Calculated properties

lithium iron fluoride (Li2Fe3F8) (space group P4_332)
functional: r²SCAN+U
ΔH_f: -2.69 eV per atom

barium zinc oxide (space group P3_121)
functional: PBE0
static relative permittivity: 13.7

platinum nickel germanide (Pt2NiGe) (space group Fmmm)
functional: r2SCAN
ΔH_f: -0.32 eV per atom

Cu2HgSiTe3S (space group Cm)
functional: HSE06
n-type Fermi surface complexity factor N_v*K* from HSE06: 0.9
m_e* (HSE06, lightest direction): 0.16 m₀
maximum eigenvalue of the electron effective mass tensor at the HSE06 level: 0.31 m₀
smallest HSE06 direct gap between the first and second conduction bands near the band edge: 1.29 eV
assured Fermi surface complexity factor for electrons from HSE06: 0.9
assured DOS mass m_d* for electrons from HSE06: 0.20 m₀

nickel rhodium germanide (NiRhGe4) (space group P4/mmm), (100) surface plane, spin polarization neglected
functional: r2SCAN
surface energy σ: 0.88 J m⁻²

zirconium aluminum carbide (Zr3AlC4) (space group Pm-3m)
functional: r2SCAN
ΔH_f: -0.49 eV per atom

yttrium manganese silicide (YMnSi) (space group P4/nmm)
functional: r2SCAN
maximum local magnetic moment: 3.59 μB
volume magnetization μ_0M: 0.00 T
modulus of the electron spin polarization P(E_F): 0.00 %
energy of the lowest non-ferromagnetic order relative to the ferromagnetic state: -164 meV per magnetic atom

Zn2GeS4 (space group I-4), temperature: 300
functional: r2SCAN
κ_L along c at 300 K (r2SCAN-BTE): 10.38 W/m·K

Ca-Au compound Ca3Au4 (space group R-3)
functional: r²SCAN+rVV10
mean atomic volume: 22.7 Å³/atom

calcium cadmium selenide (CaCdSe2) (space group Pmn2_1), (010) surface plane
functional: r²SCAN+rVV10
surface energy σ: 0.48 J m⁻²

iron rhodium silicide (Fe4RhSi) (space group P4/mmm)
functional: r2SCAN
rigidity modulus: 104 GPa
modulus of elasticity: 267 GPa

lithium iron orthosilicate (space group Pmn2_1)
functional: r2SCAN
B_0: 98 GPa

lithium magnesium indium oxide (LiMgInO3) (space group Imm2)
functional: HSE06
calculated band gap: 4.25 eV

iron silicide (Fe11Si5) (space group Pm-3m)
functional: r2SCAN
mean atomic volume: 10.6 Å³/atom

strontium pyrotantalate (space group Cmcm)
functional: HSE06
net spin moment: 0.00 μ_B/atom

ordered Hf0.25Zr0.75C (space group Pm-3m)
functional: r2SCAN
phonon-limited resistivity at 300 K along the most conductive direction (r2SCAN): 16.79 μΩ-cm
r2SCAN electrical resistivity anisotropy ratio (max/min): 1.00
electrical resistivity due to phonon scattering at 77 K, calculated with Ziman's formula and the r2SCAN functional: 0.93 μΩ-cm
r2SCAN relative temperature coefficient of the electron-phonon resistivity, d(ln ρ)/dT, at 300 K: 0.507 % per K
r2SCAN Drude scattering time τ at 300 K: 30.1 fs
plasma energy ħω_p (r2SCAN): 3.11 eV

calcium niobium oxide (Ca2NbO4) (space group Pbam), (011) surface plane
functional: r2SCAN
surface energy σ: 0.96 J m⁻²

NiTeO4 (space group P2/c), (010) surface plane
functional: r2SCAN
surface energy σ: 1.05 J m⁻²

Na2Er(CO3)(PO4) (space group P2_1/m)
functional: PBE0
ΔH_f: -2.48 eV per atom

zirconium titanium indium nitride (ZrTiInN) (space group P-3m1), temperature: 300
functional: Boltzmann equation in PET-OMat, on a structure that the potential relaxed and DFT didn't
remark: without scattering by electrons or spins; metallic, and in good metals electrons carry most of the heat; the lattice part leaves out scattering by electrons, so may be too high
MLIP-BTE κ_l ∥ b at 300 K: 14.81 W/m·K
lattice thermal conductivity κ_L in the c direction at 300 K from the phonon BTE with a machine learning interatomic potential: 4.87 W/m·K

copper germanium sulphide (space group Cmc2_1), temperature: 300
functional: r2SCAN
κ_L along c at 300 K (r2SCAN-BTE): 6.74 W/m·K
measured: Cu2GeS3 (high-temperature modification, F-43m): thermal conductivity 1.2 W/(m K) (sample with excess S)

zirconium aluminum germanide (Zr4AlGe7) (space group I-4m2), (001) surface plane
functional: r2SCAN
surface energy σ: 1.30 J m⁻²

strontium zinc sulfide (Sr2ZnS3) (space group Pnma), (001) surface plane
functional: r²SCAN+rVV10
surface energy σ: 0.65 J m⁻²

indium bismuth telluride (In5Bi2Te) (space group I4/mcm)
functional: r²SCAN+rVV10
mean atomic volume: 28.5 Å³/atom